DFT results

compound  space group  system  functional  remark  top zone-centre optical mode [cm^-1]
Mg2Cu3Zn3  Amm2  -  PBEsol  without LO-TO splitting  313
Ta$_3$AuZn$_2$  P4/mmm, No. 123  at the lattice parameters of Ta$_3$CuZn$_2$  PBEsol  without LO-TO splitting  262
ordered Mg$_{0.25}$Cd$_{0.75}$Te  P3m1, No. 156  -  MACE-MPA-0 (machine-learned potential)  without LO-TO splitting  237
FrCsPb2F6  Fm-3m  -0.8% biaxial strain in the (111) plane  B3LYP  without LO-TO splitting  408
YPd  Cmcm, No. 63  -  BEEF-vdW  without LO-TO splitting  163
Ba2RuBO6  Fm-3m  -  HSE06  not the ground state; without LO-TO splitting  669
Hg$_3$BeSe$_2$Te$_2$  Pmm2, No. 25  -  r²SCAN  without LO-TO splitting  446
Na4BaAs2  R-3m  -  PET-OMat-S+D3(BJ) (machine-learned potential)  without LO-TO splitting  222